First-principles data

AlSc22GdTe12S24 (Pmm2, orthorhombic) was studied in r²SCAN+rVV10 (remark: the magnetic order is undecided), where its magnetic moment per atom equals 0.12 μB per atom. Within r²SCAN+DMFT at 600 K, paramagnetic, Ir8Na9O24 (P-1, triclinic) (double counting: following, kelvin: 600) is found to have a band gap of the paramagnetic state from DMFT of 0.0 eV and a correlation-induced mass enhancement calculated with DMFT of 1.38.